When a hydroxyl's O at interstitial H (charge +1) in am-Ga2O3 is calculated with r2SCAN with half a core hole (remark: such values missed their lab check; a learned potential made the glass; some sites include a lasting rearrangement of the glass), the O K-edge absorption centroid shift relative to the same atom without the defect, averaged over 16 sites is 1.24 eV, the shift in the centre of gravity of the O K-edge absorption with respect to the same atom in the absence of the defect, minimum across 16 sites is 0.74 eV, the O K-edge XAS center-of-mass shift relative to the same atom with no defect (top of the range over 16 sites) is 1.80 eV and the O K-edge XAS centroid shift std. dev. (1σ, 16 sites) is 0.33 eV.
When gaseous Ru(acac)2 (acac: acetylacetonato) is calculated with PBE0-D3(BJ), the ΔES–T (E_singlet − E_triplet) is 67.1 kJ mol⁻¹.